First-principles data

- C$_{26}$H$_{22}$N$_4$O$_6$ (space group P-1): DFT-HSE06 theoretical smallest valence-to-conduction band separation at the same k-point 2.67 eV, theoretical band gap including spin-orbit coupling 2.67 eV
- C$_{14}$H$_{10}$Cl$_4$Fe$_2$N$_8$ (space group P2$_1$/c): r²SCAN+rVV10 theoretical smallest valence-to-conduction band separation at the same k-point 0.97 eV
- K$_6$HBr$_3$Cl$_2$ (space group C2/m): DFT-HSE06 theoretical smallest valence-to-conduction band separation at the same k-point 5.18 eV, theoretical band gap including spin-orbit coupling 5.03 eV
- Ge$_3$PO$_4$F$_3$ (space group R3): DFT-HSE06 theoretical smallest valence-to-conduction band separation at the same k-point 5.72 eV, theoretical band gap including spin-orbit coupling 5.57 eV
- HgCa$_2$O$_2$Br$_2$ (space group C2/m): DFT-HSE06 theoretical smallest valence-to-conduction band separation at the same k-point 4.69 eV, theoretical band gap including spin-orbit coupling 4.17 eV, theoretical lowest direct bandgap including spin-orbit interaction 4.59 eV
- ScFeBa$_2$O$_5$ (space group Cmc2$_1$): DFT-HSE06 theoretical smallest valence-to-conduction band separation at the same k-point 4.31 eV
- YMnTeO6 (space group C2/c): DFT-HSE06 theoretical smallest valence-to-conduction band separation at the same k-point 3.22 eV, theoretical band gap including spin-orbit coupling 3.20 eV
- Ta$_2$Ba$_2$O$_7$ (space group C2/m): DFT-HSE06 theoretical smallest valence-to-conduction band separation at the same k-point 5.73 eV, theoretical band gap including spin-orbit coupling 5.69 eV, theoretical lowest direct bandgap including spin-orbit interaction 5.72 eV